{"formula": "TaWTe8", "sg": "P422, #89", "xc": "PET-OMat-S (machine-learned potential)", "volume per atom [Å³ per atom]": 29.9}